Calculated properties

We ran LAK on r²SCAN geometries on an O atom (bonded to 2 Ga; 2.86 Å from the defect) at an O vacancy holding one H (charge +1; as H on metal; the missing O was bonded to 1 In, 1 Ga and 1 Zn; nearest metals Zn at 1.8 Å, In at 2.0 Å, Ga at 2.8 Å, Zn at 3.0 Å and Zn at 3.3 Å) in low-density amorphous structure of InGaZnO₄ at 5.24 grams per cubic centimetre (remark: such values missed their lab check; a learned potential made the glass; the structure isn't a minimum in HSE06) and found that its quadrupole coupling C_Q of ¹⁷O is 4.65 MHz.